Calculated properties

| Crystal | Symmetry | Case | Method | Remark | Result | lab value |
|---|---|---|---|---|---|---|
| Ta-Ti-Co compound Ta2TiCo9 | #164 | under biaxial strain of -1.5% in the (0001) plane | HSE06 | - | mean density of states in a window of roughly ±0.4 eV centred on E_F 0.261 states/eV per atom; E_strained − E_unstrained 10.15 meV atom⁻¹; avg. in-plane stress (+ = tension) -9.773 GPa | - |
| GeS2 (germanium disulfide) | #33 | at the lattice parameters of SiS2 | HSE06+BSE | - | n(589 nm) with excitonic effects 2.701 | unstrained GeS2 (amorphous): refractive index 2.2 (at 589 nm) |
| MgSn3Se4 (magnesium tin selenide) | #65 | - | r2SCAN-L | - | cell volume per atom 25.9 Å³ per atom | - |
| Cd3Se2Te | Pmm2 | - | Stillinger-Weber (force field) | - | cell volume per atom 29.7 Å³ per atom | - |
| Zr-W-Rh compound Zr2WRh | #123 | - | vdW-DF-cx | - | lowest q = 0 optical phonon frequency ν_opt (minus sign if imaginary) 118.9 cm⁻¹ | - |
| SnSi3Ge4 | #215 | - | HSE06 | - | theoretical electronic band gap 0.78 eV | - |
| Rb2Te5 | C2/m | on the lattice of Cs2Te5 | HSE06 | - | theoretical electronic band gap 1.11 eV | - |
| Ti7NbC4 (titanium niobium carbide) | #160 | - | MACE-MPA-0 (machine-learned potential) | - | heat of formation -0.66 eV per atom | - |
| Zr-Ag-Zn compound ZrAgZn2 | #225 | - | r²SCAN | - | theoretical electronic band gap 0.00 eV | - |
| Ta-Ru-Co compound TaRuCo | #194 | at p = 6 GPa | r²SCAN | - | mean density of states in a window of roughly ±0.2 eV centred on E_F 0.594 states/eV per atom | - |
| GaAlAsSb | #25 | - | LDA | - | cell volume per atom 25.5 Å³ per atom | - |
| Co-Pt-Al compound Co3PtAl4 | #146 | - | PBEsol | - | heat of formation -0.58 eV per atom | - |
| L12 TiIr3 | #221 | - | PET-OMAD-S (machine-learned potential) | without LO-TO splitting | ω_max(Γ) 208 cm⁻¹ | - |
| BaSrHf3Se8 | Cm | - | HSE06 | - | lowest q = 0 optical phonon frequency ν_opt (minus sign if imaginary) 50.32 cm⁻¹ | - |
| Pb4Ge3Sn | Cm | - | HSE06 | - | cell volume per atom 31.1 Å³ per atom | - |
| KSrHgP | F-43m | - | LDA | - | hole effective mass (harmonic mean over directions) 0.338 m_0 | - |
| orthorhombic indium vanadate | - | under biaxial strain of +1.5% in the (100) plane | TASK | - | theoretical electronic band gap 4.05 eV | - |
| Hf-Pd-Cu-In compound HfPdCuIn | #216 | under biaxial strain of +4.5% in the (110) plane | r2SCAN+D3(BJ)-ATM+SOC | - | mean density of states in a window of roughly ±0.2 eV centred on E_F 0.392 states/eV per atom; mean Fermi velocity ⟨v_F⟩ 5.115 10⁵ m/s; E_strained − E_unstrained 43.23 meV atom⁻¹; avg. in-plane stress (+ = tension) 8.397 GPa | - |
| Pd-Au-In compound Pd4AuIn | #12 | - | PBEsol | - | bulk elastic modulus 179 GPa | - |
| Mg-Hf-Ru-Au compound MgHfRuAu | #216 | - | PET-MAD-S 1.6 (machine-learned potential) | - | heat of formation -0.48 eV per atom | - |
| RbKCd2Cl4Br2 | #139 | - | HSE06 | - | crystal density 3.576 g/cc; average nearest-neighbour interatomic distance 2.860 angstrom; lattice constant a 7.386 angstrom; lattice constant c 11.08 angstrom; mean separation ⟨d⟩ between potassium and its 12 closest neighbors 3.769 angstrom; mean separation ⟨d⟩ between rubidium and its 12 closest neighbors 3.769 angstrom | - |
| SrCu2S2 (strontium copper sulfide) | #164 | - | r²SCAN | - | heat of formation -1.10 eV per atom | - |
| SrCuTeF | #129 | - | AM05 | - | theoretical minimum vertical band gap 1.721 eV | - |
| MgZn3S4 (magnesium zinc sulfide) | #6 | - | PBEsol | - | heat of formation -0.97 eV per atom | - |
| BeHg3S2Se2 | #42 | - | r²SCAN | - | hole effective mass (harmonic mean over directions) 0.144 m_0; maximum phonon frequency at Γ (simulation cell) 518.6 cm⁻¹; formation energy referenced to the P-4m2 phases of Be2SSe and Hg2SSe 21.41 meV atom⁻¹ | - |
| ZrHfCN | #119 | - | HISS | - | cell volume per atom 12.1 Å³ per atom | - |
| Ca2CdTe2S | Immm | - | r²SCAN | without LO-TO splitting | ω_max(Γ) 237 cm⁻¹ | - |
| RuCoNi2Si8 (ruthenium cobalt nickel silicide) | #123 | - | mBEEF | - | heat of formation -0.33 eV per atom | - |
| TiAg2Sb (titanium silver antimonide) | #123 | - | PBEsol | - | mean density of states in a window of roughly ±0.2 eV centred on E_F 0.567 states/eV per atom; mean Fermi velocity ⟨v_F⟩ 3.874 10⁵ m/s; Hill-averaged shear modulus G_H 44.51 GPa; polycrystalline Young's modulus (Hill) 118.2 GPa; elastic stiffness c11 166.8 GPa; elastic stiffness c12 116.4 GPa | - |
| HfZrGeN | #187 | - | r²SCAN | - | crystal density 9.527 g/cc; average nearest-neighbour interatomic distance 2.397 angstrom; lattice constant a 3.274 angstrom; lattice constant c 13.38 angstrom; average nearest-neighbor distance at the 12-coordinate Ge site 3.048 angstrom | - |
| La-Pd-In-Ga compound LaPdInGa2 | #119 | - | HSE06 | - | mean density of states in a window of roughly ±0.2 eV centred on E_F 0.337 states/eV per atom | - |
| MgMn2O3 (magnesium manganese oxide) | #71 | - | MACE-MPA-0 (machine-learned potential) | not the ground state | Hill-averaged shear modulus G_H 68.21 GPa; polycrystalline Young's modulus (Hill) 178.4 GPa; maximum phonon frequency at Γ (simulation cell) 409.0 cm⁻¹; ν_VRH 0.308; longitudinal wave velocity of the polycrystalline aggregate 7.368 km/s; v_t (polycrystal) 3.883 km/s | - |